m-ZrO2, vacancy-Sc pair (V_O–Sc_Zr), charge +2, spin 1/2, on the O site with 3 Zr at a mean 2.09 Å, about C1 symmetry, nucleus: Zr with 6 O at 2.03 to 2.26 Å, 3.61 Å from the atom with the most spin by HSE06 (remark: the sign means little, as η is near 1) -> quadrupole coupling eQVzz/h of ⁹¹Zr 45.8 MHz, field-gradient asymmetry η 0.95
HfZrO4 (Pc), Ta on Hf's site next to Y on Zr's site, polar orthorhombic phase, Hf and Zr in alternate (001) planes, charge -1, spin 1/2, about C1 symmetry, nucleus: Zr with 7 O at 2.05 to 2.25 Å, 3.46 Å from the atom with the most spin by HSE06 (remark: not checked against measurements; the sign means little, as η is near 1) -> quadrupole coupling eQVzz/h of ⁹¹Zr -14.4 MHz, field-gradient asymmetry η 0.99